Computed values

Q: What does PBEsol give for Co3Fe (Pm-3m)?
A: The net magnetic moment is 1.82 μB per atom.